First-principles data

Formula  System  Theory  Remark  Result
silicon (100) surface, 2×1 dimer reconstruction, with one chlorine atom on each dimer atom  reaction Cl* + Hf(MeCp)2Me(OMe) → Me* + Hf(MeCp)2Cl(OMe) (Hf(MeCp)2Me(OMe) = methoxo(methyl)bis(methylcyclopentadienyl)hafnium), surface cell area 1.18 nm², p = 10 Pa  transition-state theory on HSE06-D3(BJ)//r²SCAN+rVV10  r2SCAN+rVV10 missed its lab check on sticking probabilities; a lower path may exist; the saddle covers only part of the step  Arrhenius activation energy of the surface reaction starting from the adsorbed state at 250 °C 0.71 eV; log10 k_fwd (k_fwd in s⁻¹, adsorbed reactant) at 250 °C 5.0; log10 of the backward rate constant (s⁻¹) at 250 °C -6.2; log10 γ (γ = reaction probability per collision) at 250 °C -7.9
clean TiN(100) surface  reaction [CHO2]* + Mo(CO)6 → [CHO2]Mo(CO)5* + CO at a full inhibitor layer of HCOOH (bound by HCOOH → CHO2* + ½ H2; 5.6 per nm²), surface cell area 1.78 nm², p = 10 Pa  transition-state theory on optB88-vdW//r²SCAN+rVV10  not checked against measurements; from a constrained structure, not a true saddle; its electronic state is in doubt; with estimated vibrations  Arrhenius activation energy of the surface reaction starting from the adsorbed state at 250 °C 1.72 eV; log10 k_fwd (k_fwd in s⁻¹, adsorbed reactant) at 250 °C -6.0
clean (110) surface of tungsten  reaction Mo(cht)(CO)3 → Mo(cht)(CO)2* + CO* (Mo(cht)(CO)3 = tricarbonyl(cycloheptatriene)molybdenum) at a full inhibitor layer of butanal (bound by butanal → C4H7O* + ½ H2; 4.0 per nm²), surface cell area 1.48 nm², p = 10 Pa  transition-state theory on rev-vdW-DF2//r²SCAN+rVV10  not checked against measurements; from a constrained structure, not a true saddle; the inhibitors move aside, over an unknown barrier; with estimated vibrations  Arrhenius activation energy of the surface reaction starting from the adsorbed state at 250 °C 1.76 eV; log10 k_fwd (k_fwd in s⁻¹, adsorbed reactant) at 250 °C -7.3; log10 of the backward rate constant (s⁻¹) at 250 °C -1.5; log10 of the one-way (forward) rate per site in s⁻¹ at 250 °C, with no reverse reaction -17.9
a-HfO2 slab with 6.7 surface OH per nm²  reaction [C6H5N]H* + LaCp3 → [C6H5N]La(C5H5)2* + CpH (LaCp3 = tris(cyclopentadienyl)lanthanum) at a full inhibitor layer of aniline (bound by aniline + OH* → C6H6N* + H2O; 4.2 per nm²), less one molecule per cell,, surface cell area 1.19 nm², p = 10 Pa  transition-state theory on ωB97M-V//r²SCAN+rVV10  not checked against measurements; one patch of a glass that a learned potential made; with estimated vibrations  Arrhenius activation energy of the surface reaction starting from the adsorbed state at 250 °C 2.10 eV; log10 k_fwd (k_fwd in s⁻¹, adsorbed reactant) at 250 °C -7.1; log10 of the backward rate constant (s⁻¹) at 250 °C 9.0; log10 γ (γ = reaction probability per collision) at 250 °C -14.0
amorphous SiO2 dried to 1.4 free OH per nm², with strained Si atoms exposed  reaction O-H* + HfCl4 → O-HfCl3* + HCl at a full inhibitor layer of (dimethylamino)trimethylsilane (bound by SiMe3(NMe2) → SiC3H9* + C2H6N*; 0.7 per nm²), surface cell area 1.45 nm², p = 10 Pa  transition-state theory on ωB97M-V//r²SCAN+rVV10  not checked against measurements; one patch of a glass that a learned potential made; the slab has a lower form; with estimated vibrations  Arrhenius activation energy of the surface reaction starting from the adsorbed state at 250 °C 0.69 eV; log10 k_fwd (k_fwd in s⁻¹, adsorbed reactant) at 250 °C 7.1; log10 of the backward rate constant (s⁻¹) at 250 °C 9.0; log10 γ (γ = reaction probability per collision) at 250 °C -1.4
clean (111) surface of copper  reaction [C4H9S]* + HfCp(OMe)3 → OMe* + [C4H9S]Hf(C5H5)(OMe)2 (HfCp(OMe)3 = (cyclopentadienyl)trimethoxohafnium) at a full inhibitor layer of butanethiol (bound by BuSH → C4H9S* + ½ H2; 6.1 per nm²), surface cell area 1.48 nm², p = 10 Pa  transition-state theory on r²SCAN+rVV10  not checked against measurements; a surface atom is drawn up, over an unknown barrier; an inhibitor lifts off the surface, over an unknown barrier; from a constrained structure, not a true saddle; with estimated vibrations  Arrhenius activation energy of the surface reaction starting from the adsorbed state at 250 °C 3.98 eV; log10 A (s⁻¹), reaction from the adsorbed state, 250 °C 10.5; log10 k_fwd (k_fwd in s⁻¹, adsorbed reactant) at 250 °C -27.9; log10 γ (γ = reaction probability per collision) at 250 °C -43.2
clean (0001) surface of ruthenium  reaction [C2H4S2]H* + Hf(NMe2)4 → [C2H4S2]Hf(NMe2)3* + HNMe2 (Hf(NMe2)4 = tetrakis(dimethylamido)hafnium) at a full inhibitor layer of 1,2-ethanedithiol (bound by ethanedithiol → C2H5S2* + ½ H2; 3.2 per nm²), less one molecule per cell,, surface cell area 1.57 nm², p = 10 Pa  transition-state theory on optB88-vdW//r²SCAN+rVV10  not checked against measurements; with estimated vibrations  Arrhenius activation energy of the surface reaction starting from the adsorbed state at 250 °C 0.14 eV; log10 k_fwd (k_fwd in s⁻¹, adsorbed reactant) at 250 °C 7.3; log10 of the backward rate constant (s⁻¹) at 250 °C 1.5; −kB d ln k_des/d(1/T) of the gaseous product at 250 °C 0.70 eV; log10 of the desorption rate constant of the gaseous product in s⁻¹ at 250 °C 11.3; log10 γ (γ = reaction probability per collision) at 250 °C -0.7
a-TiO2/O-Ru(EtCp)* with 4.1 OH nm⁻², formed via O-H* + Ru(EtCp)(NC4H4) → O-Ru(EtCp)* + pyrrole  reaction Ru(EtCp)* + H2 → RuH* + EtCpH, surface cell area 1.46 nm², p = 10 Pa  transition-state theory on r²SCAN+rVV10  not checked against measurements; from a constrained structure, not a true saddle; one patch of a glass that a learned potential made; with estimated vibrations  Arrhenius activation energy of the surface reaction starting from the adsorbed state at 250 °C 1.65 eV; log10 A (s⁻¹), reaction from the adsorbed state, 250 °C 14.5; log10 k_fwd (k_fwd in s⁻¹, adsorbed reactant) at 250 °C -1.4; log10 γ (γ = reaction probability per collision) at 250 °C -15.4